First-principles data

formula, symmetry, case, method, theoretical bandgap [eV]
yttrium scandium indium nitride Y3Sc4InN8, "Pm, #6", under 3 GPa, PBEsol, 0.4
PbHfO2S, P4/mmm, at 3 GPa, HSE06@PBE, 2.0